DFT results

With r2SCAN+rVV10, we obtain for In2Sn3I2 (P-4m2) a ΔH_f of -0.22 eV per atom.
Calculations on TlCaSr4Ge2 (I4/mcm) with DFT-r2SCAN yield a ΔH_f of -0.62 eV per atom.
Calculations on Tl3BO3 (P63/m) with optB86b-vdW yield a ΔH_f of -1.40 eV per atom.
Calculations on GaMgY (P-62m) with DFT-r2SCAN yield a ΔH_f of -0.58 eV per atom.
Calculations on ordered PdBr0.5Cl1.5 (P1) with r2SCAN+rVV10 yield a ΔH_f of -0.63 eV per atom.
With DFT-r2SCAN, we obtain for RuCeSi3 (I4mm) a ΔH_f of -0.73 eV per atom.
Calculations on AlGaRu (P4/nmm) with r2SCAN+rVV10 yield a ΔH_f of -0.56 eV per atom.
Calculations on SnCaSiO5 (C2/c) with DFT-HSE06 yield a ΔH_f of -2.59 eV per atom.
Calculations on AlInPd4Mg (P4/mmm) with DFT-r2SCAN yield a ΔH_f of -0.64 eV per atom.
Calculations on Al2Ac2I (R-3m) with r2SCAN+rVV10 yield a ΔH_f of -0.88 eV per atom.
With r2SCAN+rVV10, we obtain for Cd2MgP2 (P-3m1) a ΔH_f of -0.31 eV per atom.
With DFT-r2SCAN, we obtain for BeKB3N4 (P-6m2) a ΔH_f of -1.23 eV per atom.
Calculations on Al7Cu5Y (Imm2) with DFT-r2SCAN yield a ΔH_f of -0.38 eV per atom.
With DFT-PBEsol, we obtain for Ru3Zr3SiP2 (P-62m) a ΔH_f of -1.17 eV per atom.
Calculations on SnRuPa (Pnma) with DFT-PBEsol yield a ΔH_f of -0.48 eV per atom.
With DFT-r2SCAN, we obtain for Bi3Ti3RbTe (R-3m) a ΔH_f of -0.47 eV per atom.